{"compound": "In3LaTi2", "space_group": "P4/mmm, No. 123", "method": "PET-OMat-S (machine-learned potential)", "formation energy from the elements [eV atom⁻¹]": -0.20}